Computed values

LiTa4O8 [Cm] by r²SCAN -> Ta 5d orbital occupancy per atom 2.8, mean energy of the filled tantalum 5d states measured from the Fermi level -5.84 eV, O 2p orbital occupancy per atom 4.9, mean energy of the filled oxygen 2p states measured from the Fermi level -6.20 eV
VNi2B4 [Immm, no. 71] by r²SCAN -> V 3d orbital occupancy per atom 3.9, mean energy of the filled vanadium 3d states measured from the Fermi level -3.38 eV, Ni 3d orbital occupancy per atom 8.7, mean energy of the filled nickel 3d states measured from the Fermi level -3.07 eV, B 2p orbital occupancy per atom 2.7, mean energy of the filled boron 2p states measured from the Fermi level -6.06 eV
SrLaPd5Ge2 [P4/mmm] by r²SCAN -> Ge 4s orbital occupancy per atom 1.3, mean energy of the filled germanium 4s states measured from the Fermi level -9.22 eV, Ge 4p orbital occupancy per atom 2.9, mean energy of the filled germanium 4p states measured from the Fermi level -3.25 eV
La2Ni2Pd5In [P4/mbm, no. 127] by r²SCAN -> La 5d orbital occupancy per atom 2.2, mean energy of the filled lanthanum 5d states measured from the Fermi level -2.95 eV, La 4f orbital occupancy per atom 0.2, mean energy of the filled lanthanum 4f states measured from the Fermi level -2.01 eV, Ni 3d orbital occupancy per atom 8.9, mean energy of the filled nickel 3d states measured from the Fermi level -1.40 eV
BaAg2SnF8 [P2/m] by r²SCAN -> Sn 5p orbital occupancy per atom 0.7, occupied Sn 5p band center relative to the valence band maximum -5.96 eV, F 2p orbital occupancy per atom 5.7, occupied F 2p band center relative to the valence band maximum -4.14 eV
CdTcO4Br [C2/m, no. 12] by r²SCAN -> Br 4p orbital occupancy per atom 5.6, occupied Br 4p band center relative to the valence band maximum -1.06 eV
Hf2NiAs [P2_1/m, no. 11] by r²SCAN -> As 4p orbital occupancy per atom 3.8, mean energy of the filled arsenic 4p states measured from the Fermi level -4.52 eV
HfNb2In [P4/mmm] by r²SCAN -> In 5p orbital occupancy per atom 2.4, mean energy of the filled indium 5p states measured from the Fermi level -2.62 eV
LaPt2Cu3 [Cmmm] by r²SCAN -> La 5d orbital occupancy per atom 2.1, mean energy of the filled lanthanum 5d states measured from the Fermi level -3.44 eV, La 4f orbital occupancy per atom 0.2, mean energy of the filled lanthanum 4f states measured from the Fermi level -2.60 eV, Pt 5d orbital occupancy per atom 9.1, mean energy of the filled platinum 5d states measured from the Fermi level -3.46 eV
La2Ag2In3 [C2/m, no. 12] by r²SCAN -> In 5s orbital occupancy per atom 1.2, mean energy of the filled indium 5s states measured from the Fermi level -5.74 eV, In 5p orbital occupancy per atom 2.2, mean energy of the filled indium 5p states measured from the Fermi level -2.39 eV
cubic Laves phase ThMg2 by r²SCAN -> Th 6d orbital occupancy per atom 3.8, mean energy of the filled thorium 6d states measured from the Fermi level -1.30 eV, Th 5f orbital occupancy per atom 0.3, mean energy of the filled thorium 5f states measured from the Fermi level -0.72 eV
CuNbF6 [R-3] by r²SCAN -> Cu 3d orbital occupancy per atom 9.7, occupied Cu 3d band center relative to the valence band maximum -0.52 eV, Nb 4d orbital occupancy per atom 2.3, occupied Nb 4d band center relative to the valence band maximum -7.68 eV, F 2p orbital occupancy per atom 5.5, occupied F 2p band center relative to the valence band maximum -6.57 eV
ZrGaAl [P-6m2, no. 187] by r²SCAN -> Zr 4d orbital occupancy per atom 3.2, mean energy of the filled zirconium 4d states measured from the Fermi level -2.17 eV, Ga 4s orbital occupancy per atom 0.9, mean energy of the filled gallium 4s states measured from the Fermi level -7.96 eV, Ga 4p orbital occupancy per atom 2.4, mean energy of the filled gallium 4p states measured from the Fermi level -3.49 eV
Rb2K2ZnP2 [R-3m, no. 166] by r²SCAN+rVV10 -> Rb 4p orbital occupancy per atom 6.0, occupied Rb 4p band center relative to the valence band maximum -11.71 eV, K 3p orbital occupancy per atom 6.0, occupied K 3p band center relative to the valence band maximum -14.57 eV, Zn 3d orbital occupancy per atom 9.9, occupied Zn 3d band center relative to the valence band maximum -6.66 eV
SrCaGa2Sn2 [P63/mmc] by r²SCAN -> Ga 4s orbital occupancy per atom 1.2, mean energy of the filled gallium 4s states measured from the Fermi level -7.17 eV, Ga 4p orbital occupancy per atom 2.4, mean energy of the filled gallium 4p states measured from the Fermi level -3.53 eV, Sn 5s orbital occupancy per atom 1.4, mean energy of the filled tin 5s states measured from the Fermi level -7.90 eV
Sc2MoGa5 [I4mm] by r²SCAN -> Ga 4p orbital occupancy per atom 2.2, mean energy of the filled gallium 4p states measured from the Fermi level -3.73 eV